First-principles data

[r2SCAN-D4//ωB97X-D3(BJ)] the gas-phase dissociative electron attachment e⁻ + ReMe4 → ReMe3 + CH3⁻ (remark: not checked against measurements): thermochemical threshold at 0 K = 2.70 eV
[B2GP-PLYP-D3(BJ)//ωB97X-D3(BJ)] gas-phase DEA channel SnF4(AsH3) + e⁻ → SnF3(AsH3)⁻ (as loosely bound fragments) + F (remark: not checked against measurements): thermochemical threshold at 0 K = 0.59 eV
[r2SCAN-D4//ωB97X-D3(BJ)] gas-phase dissociative ionization e⁻ + BH2(NMe3) → BH2 + NMe3⁺ + 2 e⁻ (remark: not checked against measurements): thermochemical threshold at 0 K = 9.21 eV
[PBE0-D3(BJ)//ωB97X-D3(BJ)] gas-phase ion-pair formation e⁻ + PMe2(OtBu) → PMe2⁻ + OtBu⁺ (rearranged) + e⁻ (remark: not checked against measurements): thermochemical threshold at 0 K = 8.90 eV
[CCSD(T)//ωB97X-D3(BJ)] the gas-phase dissociative electron attachment e⁻ + WF3Cl2 → WF2Cl2⁻ + F (remark: not checked against measurements): thermochemical threshold at 0 K = 2.13 eV
[B2GP-PLYP-D3(BJ)//ωB97X-D3(BJ)] the gas-phase dissociative ionization e⁻ + SiCl(SH) → SiCl⁺ + SH + 2 e⁻ (remark: not checked against measurements): thermochemical threshold at 0 K = 10.87 eV
[ωB97M-V//ωB97X-D3(BJ)] gas-phase dissociative ionization e⁻ + HfH(iPr)3 → HfH(iPr)2 + iPr⁺ + 2 e⁻ (remark: not checked against measurements): thermochemical threshold at 0 K = 10.49 eV
[PBE0-D3(BJ)//ωB97X-D3(BJ)] dissociative electron attachment to gas-phase ZrCl2(NH2)2 yielding ZrCl(NH2)2⁻ + Cl (remark: not checked against measurements): thermochemical threshold at 0 K = 4.69 eV
[r2SCAN-D4//ωB97X-D3(BJ)] the gas-phase dissociative electron attachment e⁻ + W(OH)3 → W(OH)2⁻ + OH (remark: not checked against measurements; a ground state's spin is unsure): thermochemical threshold at 0 K = 4.11 eV
[PBE0-D3(BJ)//ωB97X-D3(BJ)] dissociative electron ionisation of isolated Sn(OH)2 (products: Sn(OH), OH⁺, 2 e⁻) (remark: not checked against measurements): thermochemical threshold at 0 K = 16.93 eV
[B2GP-PLYP-D3(BJ)//ωB97X-D3(BJ)] gas-phase dissociative ionization e⁻ + mmp → Me2CO⁺ + CH2OMe + 2 e⁻, parent molecule: 1-methoxy-2-methyl-2-propoxyl radical (remark: not checked against measurements): thermochemical threshold at 0 K = 9.48 eV
[B2GP-PLYP-D3(BJ)//ωB97X-D3(BJ)] dissociative electron ionisation of isolated In(SiH3)3 (products: In(SiH3)2, SiH3⁺, 2 e⁻) (remark: not checked against measurements): thermochemical threshold at 0 K = 10.60 eV